Computed values

Task: estimate the r2SCAN+rVV10 result for cesium magnesium hexacyanoferrate(II) (Cs₂MgFe(CN)₆) (No. 225).
Answer: magnetic moment 0.00 μB per atom